3C-SiC in F-43m, Cu on Si's site, 3C polytype, charge -2, spin 1/2, about C1 symmetry, nucleus: C with 4 Si at 1.87 to 1.91 Å, 4.76 Å from the atom with the most spin, the higher in isotropic coupling's size of 2 such by HSE06 -> isotropic ¹³C hyperfine coupling a 9.52 MHz, axial ¹³C hyperfine coupling b (A∥ = a + 2b) 1.75 MHz, net spin on the atom (in its Voronoi cell) 0.016 electrons, net s spin on the atom (in its PAW sphere) 0.002 electrons, net p spin on the atom (in its PAW sphere) 0.009 electrons